First-principles data

| Formula | System | Functional | Remark | Position of the vertical +2 → +1 level above the top of the valence band of Al0.25Ga0.75N [eV] | E_rel (q: +2 → +1, after the vertical transition) [eV] | Mass-weighted distortion ΔQ (+2/+1) [amu^½ Å] |
|---|---|---|---|---|---|---|
| Al vacancy near the interface of SiO2 on the polar faces of Al0.25Ga0.75N | 5.9 Å into the Al0.25Ga0.75N from interface 1, the metal face, (0001), of Al0.25Ga0.75N against SiO2, site bonded to 4 N | HSE06 | one site in one model; a metastable level; the defect moves or rebonds away from this site; not converged with the cell's size; a broken-symmetry spin state; this method missed its lab check; includes rebonding | 2.94 | 1.71 | 11.5 |